| crystal | symmetry | theory | remark | result |
|---|---|---|---|---|
| SnAl7Cu24 | Fm-3m | PBEsol | - | mass per unit volume 7.78 g cm⁻³; E_hull (compound itself excluded from the hull) 36 meV atom⁻¹; density of states at the Fermi energy 0.26 per eV per atom |
| ErPdSb | F-43m | r2SCAN | - | volume 23.1 A^3/atom |
| Ga2InTi3 | Pmma | r2SCAN | - | theoretical band gap Eg 0.00 eV |
| Zr27Pd8N24 | R32 | r2SCAN | - | mass per unit volume 7.90 g cm⁻³; E_hull (compound itself excluded from the hull) 80 meV atom⁻¹; E_coh 6.77 eV atom⁻¹; density of states at the Fermi energy 0.23 per eV per atom |
| FeAcO3 | R-3c | HSE06 | - | theoretical direct band gap 3.77 eV; mass per unit volume 8.75 g cm⁻³; E_hull (compound itself excluded from the hull) -88 meV atom⁻¹ |
| CaHf12PbGe4C6 | P-6 | r2SCAN | the magnetic order is undecided | maximum magnetic moment on an individual atom 0.14 Bohr magnetons; net magnetization 0.04 T; unsigned degree of spin polarisation at EF 24 % |
| MgLi4O3 | Imm2 | HSE06 | - | magnetic moment 0.00 μ_B/atom |
| Mn17Mg13O48 | P-1 | r2SCAN+U | - | B0 141 GPa |